Calculated properties

[DFT-PBEsol] CSi3 (#160), (11-20) face, t_film = 5.0 Å: density of states N(E) averaged over approximately E_F ± 0.2 eV = 0.358 states/eV per atom
[DFT-PBEsol] TaNbAsP (Imm2), (100) surface, 5.0 Å film: density of states N(E) averaged over approximately E_F ± 0.2 eV = 0.725 states/eV per atom
[DFT-PBEsol] Heusler FeCo2In (Fm-3m), (110) surface, 6.2 Å film: density of states N(E) averaged over approximately E_F ± 0.2 eV = 0.973 states/eV per atom, near-E_F spin polarization = -56.89 %, largest on-site spin moment = 2.794 μ_B
[DFT-PBE] NiAs-type platinum monobismuthide (#194), (11-20) face, t_film = 6.5 Å (remark: doubtful): density of states N(E) averaged over approximately E_F ± 0.2 eV = 0.536 states/eV per atom
[revPBE] manganese (#213), (001) face, t_film = 7.4 Å (remark: doubtful): density of states N(E) averaged over approximately E_F ± 0.2 eV = 1.517 states/eV per atom
[DFT-PBEsol] LaNi2P2 (#139), (100) face, t_film = 5.9 Å (remark: doubtful: this method may have relaxed the cell to another structure than the given one): density of states N(E) averaged over approximately E_F ± 0.2 eV = 0.717 states/eV per atom
[DFT-PBEsol] MnP-type palladium monosilicide, (100) face, t_film = 8.3 Å: density of states N(E) averaged over approximately E_F ± 0.2 eV = 0.384 states/eV per atom
[DFT-PBE] molybdenum mononitride (#194), (11-20) face, t_film = 5.7 Å: density of states N(E) averaged over approximately E_F ± 0.2 eV = 0.599 states/eV per atom
[DFT (LDA)] RuCuAl4 (I422), (100) surface, 12.0 Å film: density of states N(E) averaged over approximately E_F ± 0.2 eV = 0.512 states/eV per atom
[DFT-PBE] D019 MoRh3 (P63/mmc), (0001) surface, 8.7 Å film: density of states N(E) averaged over approximately E_F ± 0.2 eV = 1.300 states/eV per atom
[DFT-PBE] silicon carbide (#194): density of states N(E) averaged over approximately E_F ± 0.2 eV = 0.117 states/eV per atom
[DFT-PBEsol] VPt3 (Pm-3m), (111) surface, 6.7 Å film: density of states N(E) averaged over approximately E_F ± 0.2 eV = 1.218 states/eV per atom, near-E_F spin polarization = 47.44 %, largest on-site spin moment = 1.191 μ_B
[r2SCAN+SOC] WSi3C4 (#156), (11-20) face, t_film = 7.8 Å: density of states N(E) averaged over approximately E_F ± 0.2 eV = 0.220 states/eV per atom
[DFT (LDA)] L12 MnZn3 (Pm-3m), (111) surface, 8.8 Å film (remark: not the ground state): density of states N(E) averaged over approximately E_F ± 0.2 eV = 0.542 states/eV per atom, largest on-site spin moment = 3.978 μ_B
[DFT-r2SCAN] Mn2FeNi (#123): density of states N(E) averaged over approximately E_F ± 0.2 eV = 0.496 states/eV per atom, Fermi velocity averaged over the Fermi surface = 2.551 10⁵ m/s, near-E_F spin polarization = 67.61 %, largest on-site spin moment = 3.349 μ_B
[DFT-PBEsol] C40 HfSn2, (0001) face, t_film = 5.1 Å: density of states N(E) averaged over approximately E_F ± 0.2 eV = 0.841 states/eV per atom
[DFT-PBEsol] CaMnSn (#129) (remark: not the ground state): density of states N(E) averaged over approximately E_F ± 0.2 eV = 0.777 states/eV per atom, near-E_F spin polarization = -20.20 %, largest on-site spin moment = 3.475 μ_B
[RPBE] TiTaSi4 (#11), (010) face, t_film = 3.6 Å: density of states N(E) averaged over approximately E_F ± 0.2 eV = 0.556 states/eV per atom
[DFT (LDA)] rhombohedral bismuth (#166), (10-11) face, t_film = 11.3 Å (remark: doubtful): density of states N(E) averaged over approximately E_F ± 0.2 eV = 0.190 states/eV per atom
[DFT (LDA)] 4H-Ag (P63/mmc), (0001) surface, 11.7 Å film: density of states N(E) averaged over approximately E_F ± 0.2 eV = 0.293 states/eV per atom
[DFT (LDA)] CuAu2 (#15), (001) face, t_film = 9.1 Å: density of states N(E) averaged over approximately E_F ± 0.2 eV = 0.273 states/eV per atom
[DFT-r2SCAN] CoCu (P2/m), (001) surface, 6.1 Å film: density of states N(E) averaged over approximately E_F ± 0.2 eV = 0.555 states/eV per atom, near-E_F spin polarization = -48.18 %, largest on-site spin moment = 1.935 μ_B
[DFT-PBE] FeCoN (#31), (100) face, t_film = 5.6 Å: density of states N(E) averaged over approximately E_F ± 0.2 eV = 1.092 states/eV per atom, near-E_F spin polarization = -39.90 %, largest on-site spin moment = 2.331 μ_B
[revPBE] potassium tetrafluoropalladate(II) (#139), (001) face, t_film = 19.2 Å (remark: doubtful): density of states N(E) averaged over approximately E_F ± 0.2 eV = 0.267 states/eV per atom